We ran vdW-DF-cx on Pb4Al2O7 (space group P-3, #147) and found that its crystallographic density D_x is 7.36 g cm⁻³ and its decomposition energy ΔE_d (compound minus competing phases) is 73 meV atom⁻¹.
When Ni6Zn5Sb2 (space group R-3m, #166) is calculated with r²SCAN, the crystallographic density D_x is 8.12 g cm⁻³, the E_coh is 3.32 eV/atom and the density of states at the Fermi level is 0.424 per eV per atom.
We ran r²SCAN on Ti3BeGe4Sb2 (space group P4/nmm, #129) and found that its crystallographic density D_x is 6.75 g cm⁻³, its decomposition energy ΔE_d (compound minus competing phases) is 99 meV atom⁻¹, its E_coh is 4.16 eV/atom and its density of states at the Fermi level is 0.34 per eV per atom.
When Y4Hf6Ga2N5 (space group C2/m, #12) is calculated with r²SCAN, the crystallographic density D_x is 9.57 g cm⁻³, the E_coh is 6.30 eV/atom and the density of states at the Fermi level is 0.39 per eV per atom.